Calculated properties

We ran PBEsol ΔSCF on r2SCAN+rVV10 geometries on a Cl atom (in Cl4Si2; bonded to Si, and to Ga of the surface; one of 2 alike) of reacted Si2Cl6 (split into Cl4Si2 (on Ga and N) and 2 × Cl (on Ga)) on clean (10-10) surface of GaN (coverage = 1.01/nm2) (remark: not checked against measurements; other products may be lower) and found that its core-level Cl 2p3/2 binding-energy shift (relative to Cl bonded to Si in gaseous Si2Cl6) is -1.16 eV.

When a surface Zn atom (bonded to 3 S, and to Cl of the adsorbate; 2.1 Å below the adsorbate-free surface's top heavy atom) beside reacted HfCl4 (turned into Cl4H2HfS (with H2S from the slab, on S and Zn)) on zinc-blende ZnS(110) with 1 H2S per top Zn (⅓ dissociated into SH and H) (coverage = 0.82/nm2) is calculated with HSE06 ΔSCF on r2SCAN+rVV10 geometries (remark: its lab check passed, but had no case like this; the surface is metastable, as it has a lower form; other products may be lower), the core-level Zn 2p3/2 binding-energy shift (relative to the substrate's own line) is 0.05 eV.

When the reaction Ta((CH3)3CN)(N(CH3)2)3(NH3)* → Ta((CH3)3CN)(HN(CH3)2)(N(CH3)2)2(NH2)* on N-terminated ε-TaN(10-11) is calculated with r2SCAN+rVV10//rev-vdW-DF2 (remark: the same calculation in rev-vdW-DF2 missed its lab check; a pose with a barely broken bond is lower; further bonds break past the saddle), the activation barrier from the adsorbed reactant is 1.04 eV.

We ran r2SCAN+rVV10 on a 6-atom Pt cluster on bare RuO2(110) (unreacted with the surface) (remark: this method missed its lab check; the slab's magnetism may be an artefact) and found that its energy of the heaped or upright form less the flat-lying form is -0.14 eV.

We ran PBEsol on HSE06 geometries on an O vacancy with 2 Al in place of Zr and Hf beside it (charge 0; 1.2 Å into the orthorhombic Hf0.5Zr0.5O2 from the interface; nearest its centre are O at 1.9 Å, O at 1.9 Å and Al at 2.0 Å) in a stack of (100)-oriented orthorhombic Hf0.5Zr0.5O2 on amorphous SiO2 (remark: atoms' shifts narrowly missed their lab check; one small model of the interface; the alloy is an ordered stand-in) and found that its initial-state Si 2p binding-energy shift caused by the defect (one atom 3.0 Å from the defect's centre) is -0.19 eV, its initial-state O 1s binding-energy shift caused by the defect (one atom 3.1 Å from the defect's centre) is 0.29 eV, its initial-state O 1s binding-energy shift caused by the defect (one atom 3.2 Å from the defect's centre, the lower in value of 2 sorts there) is -0.30 eV, its initial-state O 1s binding-energy shift caused by the defect (one atom 3.2 Å from the defect's centre, the higher in value of 2 sorts there) is 0.04 eV, its initial-state Hf 4f binding-energy shift caused by the defect (one atom 3.6 Å from the defect's centre) is -0.06 eV and its initial-state Si 2p binding-energy shift caused by the defect (one atom 3.7 Å from the defect's centre) is -0.27 eV.

We ran rev-vdW-DF2 on the band of the bend of OH bonded to Hf and Si (mixed with the Si-O stretch of OH bonded to Si; bend of OH bonded to Si; 2 modes per cell) at the reacting site before the step Hf-O-H* + Hf(NMe2)4 → Hf-O-Hf(NMe2)3* + HNMe2 (earlier: HfCl4 binds at O-H and loses Cl as HCl, then H2O replaces the grafted group's Cl with OH, releasing HCl (three times)) on hydroxylated α-cristobalite SiO2(101) (single silanols, 4.9 OH/nm²) (1.6 nm² surface cell) (remark: such values missed their lab check in r2SCAN+rVV10) and found that its harmonic wavenumber (intensity-weighted mean) is 981 cm-1.

We ran harmonic transition-state theory on rev-vdW-DF2 on the dissociation of adsorbed CH3OH into adsorbed CH3O and H on the Ir(211) surface precovered with 1.6 MeCp ligands per nm² (supercell area of 1.82 nm²) (remark: this method missed its lab check on clean surfaces' barriers; any barrier to entering the layer is left out) and found that its log10 of the reaction probability per collision from the gas (300 °C, if the layer doesn't block it) is -0.1.

We ran ωB97M-V/C-PCM//B3LYP-D4 on the cleavage of the Si-H bond of Si(CH3)3-H (a cluster model of hydrogen-rich SiC or SiCO) by HF2⁻ in aqueous solution (1 M etchant, +3 explicit H2O, direct reaction, no adduct formed) (remark: this method missed its lab check) and found that its Gibbs energy of the reactant complex relative to the separated reactants (25 °C) is 35.4 kJ/mol, its Gibbs energy of the transition state relative to the separated reactants (Si-F forms, Si-H breaks and H transfer, 25 °C) is 102.4 kJ/mol and its Gibbs energy of the product complex relative to the separated reactants (25 °C) is -43.6 kJ/mol.

When an In atom (neighbours O at 2.10, 2.15, 2.21 and 2.25 Å; H at 1.83 Å; nearest metal In at 3.53 Å; 1.83 Å from the defect) at an O vacancy holding two H (charge 0; as two H on metals; the missing O was bonded to 3 In; nearest metals In at 2.0 Å, In at 2.1 Å, In at 2.2 Å, In at 3.3 Å and Zn at 3.3 Å) in amorphous InZnO_x (In/Zn = 5/1) is calculated with HSE06 ΔSCF on r2SCAN geometries (remark: not checked against measurements; a learned potential made the glass), the core-level In 3d binding-energy shift (relative to its element's mean in the defect-free film) is 0.11 eV.

When migration of the Re interstitial in orthorhombic Ni2Si (dinickel silicide) [No. 62] (cell setting with b < a < c) is calculated with optB86b-vdW on r2SCAN geometries (remark: not checked against measurements; the whole cell distorts, so it may depend on the cell's size), the migration barrier (along [010]) is 1.96 eV, the migration barrier (in all three dimensions) is 2.02 eV and the solution energy at the highest saddle (against bulk Re) is 5.76 eV.

When Y substituting for B in cubic boron arsenide [No. 216] (1E20 defects/cm3 of charge +2, Y relaxes away from the ideal site, phonon scattering by carriers not included) is calculated with r2SCAN + T-matrix and Boltzmann transport (remark: this method missed its lab check on dopants that give free carriers; rough, as its electronic state depends on the k-points; sensitive to a small gap between the defect's levels), the lattice thermal conductivity at 300 K (free paths limited by boundaries to 20 nm) is 14.8 W/(m K), the lattice thermal conductivity at 300 K (free paths limited by boundaries to 100 nm) is 29.6 W/(m K) and the lattice thermal conductivity at 300 K (free paths limited by boundaries to 1000 nm) is 43.7 W/(m K).

We ran ωB97M-V/SMD//B3LYP-D4 with no outer waters on the aqueous conversion of [Hg(SO4)2(H2O)4]²⁻ (octahedral, singlet, ligand bound by 2 sulfuryl O) to [Hg(SO4)2(H2O)2]²⁻ (seesaw, singlet, ligand bound by 2 sulfuryl O) (balanced by liquid water; ligand, in any protonation state: sulfate) (remark: not checked against measurements) and found that its standard Gibbs energy change at 25 °C is -5.8 kJ/mol.

When the Ga–In complex (Ga_Si–In_Si) in Si (silicon) (spin state with total moment 0 μB for defect charge 0 and 1 μB for defect charge -1) is calculated with DD-r2SCAN, the transition level above valence band (0/-1) is 0.58 eV and the transition level below conduction band (0/-1) is 0.57 eV.

When gaseous ScCl2(NEt2) (name: dichloro(diethylamido)scandium) is calculated with binary-encounter-Bethe (BEB) theory on G0W0 levels//ωB97X-D3(BJ) (remark: not checked against measurements), the total electron-impact ionization cross section at 10 eV is 0.204 Å², the total electron-impact ionization cross section at 12 eV is 0.949 Å², the total electron-impact ionization cross section at 15 eV is 3.92 Å², the total electron-impact ionization cross section at 20 eV is 9.49 Å², the total electron-impact ionization cross section at 30 eV is 17.3 Å² and the total electron-impact ionization cross section at 50 eV is 23.4 Å².

When an In atom (bonded to 5 O; 2.70 Å from the defect) at interstitial H (charge -1; as H on metal; nearest metals Zn at 1.8 Å, In at 1.8 Å, In at 2.7 Å, Zn at 3.3 Å and Zn at 3.3 Å) in amorphous indium gallium zinc oxide with an atomic ratio of In:Ga:Zn = 3:2:1 is calculated with LAK on r2SCAN geometries (remark: such values missed their lab check, which had only other elements; a learned potential made the glass; usually not the lowest form at this charge), the quadrupole coupling C_Q of ¹¹⁵In is 202 MHz.

We ran harmonic transition-state theory on RPBE//rev-vdW-DF2 on cyclo[CH(O)CHCHCH2CHCH]_ad + O_ad → cyclo[CH(O)CHCHCHCHCH]_ad + OH_ad on the (100) surface of Rh and found that its log10 of the forward rate constant in s⁻¹ (200 °C, per site at unit coverages) is 3.5, its log10 of the forward rate constant in s⁻¹ (300 °C, per site at unit coverages) is 5.1 and its log10 of the forward rate constant in s⁻¹ (400 °C, per site at unit coverages) is 6.2.